First-principles data

With DFT (r2SCAN), we obtain for TiV2O4 (Fd-3m) a G-modulus of 64 GPa and a Young's modulus of elasticity of 171 GPa.